DFT results

At the r²SCAN level, HgPdRh2O6 (Cmmm) shows a formation energy of -0.76 eV per atom. At the r2SCAN+rVV10 level, C10H11N3O2S (Cc) shows a formation energy of -0.17 eV per atom. According to r2SCAN+rVV10, Cs2MnPu2Se6 (C2/m) has a formation energy of -1.47 eV per atom. At the r2SCAN+rVV10 level, C5H4MnN2O5 (P2_1) shows a formation energy of -0.80 eV per atom. At the r2SCAN+rVV10 level, AgAuBi6 (R-3) shows a formation energy of 0.11 eV per atom. According to r2SCAN+rVV10, Cu3TeS (P2_1/m) has a formation energy of -0.09 eV per atom. At the r²SCAN level, SrFeCoGe2 (I-4m2) shows a formation energy of -0.29 eV per atom. According to r2SCAN+U, CuNiAuO4 (Imma) has a formation energy of -0.52 eV per atom. According to r2SCAN+U+rVV10, C10H22MnN4O16P4 (P-1) has a formation energy of -0.94 eV per atom. According to r2SCAN+U+rVV10, CsHg2MnBr8 (P-1) has a formation energy of -0.91 eV per atom. According to r²SCAN, La3SiO2N3 (Fmm2) has a formation energy of -2.34 eV per atom. At the r²SCAN level, Sr3Pt8Ge (R3m) shows a formation energy of -0.75 eV per atom. According to r²SCAN, Mg2Ni5Si4 (Fmmm) has a formation energy of -0.39 eV per atom. At the r²SCAN level, KF2 (C2) shows a formation energy of -2.01 eV per atom. At the r²SCAN level, Cu3As4O6F6 (Cm) shows a formation energy of -1.49 eV per atom. According to r²SCAN, La4PN2 (Cmcm) has a formation energy of -1.36 eV per atom. At the r²SCAN level, K2AcRu2O7 (I4/mmm) shows a formation energy of -1.95 eV per atom. According to r2SCAN+rVV10, Sr6SbP2Cl3 (C2/m) has a formation energy of -1.92 eV per atom. According to r²SCAN, SrCdB2O5 (C2/c) has a formation energy of -2.56 eV per atom. According to r²SCAN, Ni2PtGe4 (R-3m) has a formation energy of -0.27 eV per atom. At the r²SCAN level, NdRhH6 (R-3m) shows a formation energy of -0.49 eV per atom. At the r²SCAN level, CaNi2As2 (I4/mmm) shows a formation energy of -0.73 eV per atom. According to r2SCAN+rVV10, Rb3KCu2P2 (Pm) has a formation energy of -0.40 eV per atom. According to r2SCAN+U, NaLi2CrF6 (R3) has a formation energy of -3.12 eV per atom.